DFT results

- Zn3TeSe2 (space group Cc): AMSET without the carriers' screening of phonons (r2SCAN's bands fitted to HSE06's, with spin-orbit coupling) AMSET-calculated hole mobility μ_h at 900 K 10 cm² V⁻¹ s⁻¹, maximum p-type power factor at 900 K from AMSET 11.7 μW/(cm K²), S (AMSET, p = 10¹⁹ cm⁻³, T = 900 K) 454 uV/K, maximum p-type thermoelectric figure of merit at 900 K (assumed κ_L) 0.70, second-best-axis μ_p at 900 K computed with AMSET 9 cm² V⁻¹ s⁻¹, Fröhlich scattering rate for holes in the pristine material at 900 K 209.2 per ps
- Sn4Se4Br (space group P-3m1): r2SCAN+rVV10 density 5.70 g/cm³, decomposition energy (negative if stable) 68 meV/atom, crystal binding energy relative to isolated atoms 3.37 eV per atom, Fermi-level density of states 0.30 per eV per atom
- intermetallic CaCu3Ga2 (space group Cmmm), (201) surface plane: r²SCAN surface energy 1.12 J/m²
- lanthanum gallium oxide (La3GaO6) (space group Cmc21): a fit to the RPA's screening (on r2SCAN's bands) inverse range of the dielectric screening 1.39 Å⁻¹
- lutetium aluminum oxide (Lu4Al2O9) (space group P21/c), (11-1) surface plane: r2SCAN+rVV10 surface energy 1.62 J/m²
- barium gold tin sulfide (BaAu2SnS4) (space group C2221): r²SCAN electronic dielectric constant 6.86
- rock-salt GaN (space group Fm-3m), temperature: 300, grain: 50: PBEsol lattice thermal conductivity along the most conductive direction at 300 K from the Boltzmann transport equation with PBEsol 8.86 W m⁻¹ K⁻¹, κ_l,avg (300 K, isotopically pure, BTE, PBEsol) 8.91 W m⁻¹ K⁻¹, proportion of heat-carrying phonon scattering caused by 4-phonon interactions at 300 K (Peierls-Boltzmann equation, DFT-PBEsol) 8.9 %, thermal-conductivity-weighted median phonon mean free path Λ_50 at 300 K (Boltzmann transport, PBEsol) 9.4 nm, phonon thermal conductivity in the a direction at 300 K from the BTE with PBEsol force constants 8.86 W m⁻¹ K⁻¹, κ_L along b at 300 K (BTE, PBEsol) 8.86 W m⁻¹ K⁻¹ [expt.: GaN (P63mc): thermal conductivity = 2 W/(cm K) (single crystal, 1e+18 carriers per cm³, in the basal plane, 298 K, n-type, laser flash)]
- zinc titanium oxide (Zn3Ti2O7) (space group Cmc21), (100) surface plane: r²SCAN surface energy 1.02 J/m²
- ordered Ge0.25Si0.75O2 (space group P3221): HSE06, on the structure from r2SCAN, of the electrons alone, at long wavelengths Δn (HSE06) 0.011, refractive index n (HSE06) 1.565
- copper cadmium gallium telluride (CuCd2GaTe4) (space group I-4): HSE06 computed bandgap 1.31 eV
- lithium niobium selenide (LiNb2Se4) (space group P-3m1): r2SCAN+rVV10 density 6.13 g/cm³, decomposition energy (negative if stable) 19 meV/atom, crystal binding energy relative to isolated atoms 4.86 eV per atom, Fermi-level density of states 0.49 per eV per atom
- wurtzite-derived Zn2PN3: HSEsol computed E_g^dir 5.08 eV, density 5.51 g/cm³, decomposition energy (negative if stable) -211 meV/atom